Calculated properties

formula & space group & method & result \\
\hline
hexagonal As2 Ni1 Zr2 & P6_3/mmc, No. 194 & r²SCAN & number of 4d electrons per zirconium atom in filled states 3.2; barycentre of the filled part of the Zr 4d band referenced to the Fermi energy -3.12 eV; number of 3d electrons per nickel atom in filled states 8.9; barycentre of the filled part of the Ni 3d band referenced to the Fermi energy -2.48 eV; number of 4s electrons per arsenic atom in filled states 1.5; barycentre of the filled part of the As 4s band referenced to the Fermi energy -12.37 eV \\
tetragonal Ba2 Ga4 Ge3 Pd1 & P-4m2, No. 115 & r²SCAN & bare intraband plasma frequency ħω_p 3.04 eV; minimum principal-axis bare plasma energy ħω_p,min 1.56 eV; lowest plasmon frequency 12.23 eV; absorptance averaged over the solar spectrum in the opaque limit 40 %; daylight transmittance of a 10 nm film 22 %; spectral extent of optical hyperbolicity 0.00 eV \\
monoclinic Na3 O8 Os1 Tl3 & C2/m, No. 12 & r²SCAN & electron mass parallel to the b-axis 0.65 mₑ; effective electron mass at 6° to the c direction 0.69 mₑ; electron eff. mass (6° off the (100) normal) 1.7 mₑ \\
trigonal Cu8 Pd1 Sc3 & P3m1, No. 156 & r²SCAN & Fermi-level DOS projected onto Sc 3d orbitals (per eV per Sc atom) 1.12; Fermi-level DOS projected onto Pd 4d orbitals (per eV per Pd atom) 0.13; Fermi-level DOS projected onto Cu 3d orbitals (per eV per Cu atom) 0.13 \\